Formula & Functional & Remark & Result \\
\hline
a single Cu adatom on bare α-quartz SiO2(0001), closed by siloxane bridges & transition-state theory on r2SCAN+rVV10 & this method missed its lab check on barriers; the prefactor is assumed, and may be tenfold off; only a scale, as the barrier is under 3 kT & hopping rate per path in the second easiest direction at 100 °C 4.1e+11 s⁻¹; hopping rate per path in the second easiest direction at 250 °C 1.3e+12 s⁻¹; hopping rate per path in the second easiest direction at 400 °C 2.7e+12 s⁻¹ \\
a single Cu adatom on Ge(100)-(2×1), with one H on each dimer atom & transition-state theory on PBEsol with r2SCAN+rVV10's prefactor & the same calculation in r2SCAN+rVV10 missed its lab check on barriers; a lower route may have been missed; a lower site may have been missed; the adatom is metastable, as it's lower once it enters or rearranges the surface & hopping rate per path in the second easiest direction at 25 °C 1600 s⁻¹; hopping rate per path in the second easiest direction at 100 °C 110000 s⁻¹; hopping rate per path in the second easiest direction at 250 °C 1.3e+07 s⁻¹; hopping rate per path in the second easiest direction at 400 °C 1.8e+08 s⁻¹ \\